tetragonal Ta₃TiVC₅ [I4mm] by PBEsol → formation energy per atom -0.70 eV atom⁻¹
tetragonal Mg₂CdHgTe₄ [I-4], substitutional As impurity at the Te site, 1 in every 16 substituted by r2SCAN+D3(BJ) (remark: doubtful: it includes the strain energy of another functional's geometry) → substitutional energy 1.76 eV
(10-10)-oriented hexagonal CaIn₂Bi₂ surface [P6₃/mmc], 8.0 Å thick film by r2SCAN+D3(BJ) → γ_surf 0.79 J m⁻²
tetragonal Fe₂PtPdNi₈ [P4/mmm], neutral antisite Ni on the Pt sublattice, 48 atoms/cell by r²SCAN → average outward displacement of the defect's nearest neighbors -0.043 angstrom, largest displacement of a host atom 0.074 angstrom